Simulation summary

SrAgAl (P-62m) | PET-MAD-S 1.6 (machine-learned potential) (remark: without LO-TO splitting) | top zone-centre optical mode 234 cm^-1